When YPtSb (space group F-43m) (temperature: 900, bands: hse06, carriers: holes, doping: 19) is calculated with perturbation theory (r2SCAN), the high-frequency dielectric constant used as input to AMSET is 17.9.